DFT results

Zr2HfS3Se3 [R3, No. 146] was studied in HSE06+D3, where its calculated smallest direct gap equals 2.112 eV and its hole mass (harmonic mean over directions) equals 0.320 m_e. Within r²SCAN, N substituting for C (site 3 of 3) in TaNbW2C3 [R3m] (1 in 12) is found to have a density of states within about 0.4 eV of the Fermi level of 0.438 states/eV per atom. Within r²SCAN, V2Sc2As3PO16 [Cm, No. 8] is found to have a largest spin moment on one atom of 1.855 μB and an energy of mixing from ScVP2O8 and ScVAs2O8 in the C2/m structure of 5.005 meV/atom. VTi2CN2(110) surface [I4/mmm, No. 139] (film 8.3 angstroms in thickness) was studied in GGA-PBEsol, where its density of states within about 0.2 eV of the Fermi level equals 0.491 states/eV per atom.